Computed values

Hf2TiS6 (space group P-31m) | r2SCAN+D4 | density: 5.08 g/cm³ | energy above competing phases: 14 meV/atom
WFeB (space group #62) | DFT-r2SCAN | density: 13.25 g/cm³ | energy above competing phases: 14 meV/atom | cohesive energy: 6.58 eV/atom | states at Fermi level: 0.57 per eV per atom
CsNa5O3 (space group P4/nmm) | DFT-PBE | density: 3.06 g/cm³ | cohesive energy: 2.87 eV/atom
tetragonal LaC2 (space group I4/mmm) | DFT-PBE | density: 5.27 g/cm³ | energy above competing phases: -6 meV/atom | cohesive energy: 6.81 eV/atom | states at Fermi level: 0.35 per eV per atom [experimental value: density = 5290 kg/m³ (CaC2 type)]